{"compound": "triclinic C₂₈H₂₂CuN₈O₆", "space_group": "P-1", "method": "DFT-HSE06", "theoretical bandgap [eV]": 3.2}
{"compound": "monoclinic Ag₃Cu₄F₁₂", "space_group": "C2/m", "method": "r2SCAN+U", "E_f [eV per atom]": -1.6}
{"compound": "La21Fe8C12Sb7", "space_group": "Fm-3m", "method": "DFT-r2SCAN", "partial DOS of La 5d states at EF per eV and La atom": 0.40, "partial DOS of La 4f states at EF per eV and La atom": 0.072, "partial DOS of Fe 3d states at EF per eV and Fe atom": 0.74, "partial DOS of C 2p states at EF per eV and C atom": 0.16, "partial DOS of Sb 5s states at EF per eV and Sb atom": 0.010, "partial DOS of Sb 5p states at EF per eV and Sb atom": 0.24}
{"compound": "orthorhombic NaTl₂SnBr₅", "space_group": "Cmc2₁", "method": "r2SCAN+rVV10", "E_f [eV per atom]": -1.0}